First-principles data

compound & space group & case & theory & remark & isotropic ¹¹⁹Sn hyperfine coupling a [MHz] & axial ¹¹⁹Sn hyperfine coupling b (A∥ = a + 2b) [MHz] \\
\hline
rutile SnO2 & P42/mnm & N on O's site next to Zn on Sn's site, charge 0, spin 1/2, about C1 symmetry, nucleus: Sn with 6 O at 2.02 to 2.27 Å, 3.12 Å from the atom with the most spin & PBEsol on HSE06 geometries & the isotropic part lacks core polarization & -358 & -17.7 \\